First-principles data

Crystal	Symmetry	Functional	Distance to the next valence band [eV]
rhombohedral BaCa2V2O8	R-3, No. 148	DFT-r2SCAN	0.00
orthorhombic Na3VOS3	Cmc21, No. 36	DFT-r2SCAN	0.07